Calculated properties

- defect complex V_O + 2 H near the heterointerface of an amorphous HfO<sub>2</sub> film on amorphous SiO<sub>2</sub>, at a depth of 5.5 Å in amorphous SiO<sub>2</sub> from interface 1: hybrid DFT (HSE06) (remark: one site in one model; a metastable level; the passivant doesn't stay bonded at the defect; its depth differs with its charge; this method missed its lab check) (+4/+3) charge transition level above the VBM of amorphous HfO<sub>2</sub> 2.19 eV, (+2/+1) charge transition level above the VBM of amorphous HfO<sub>2</sub> 4.99 eV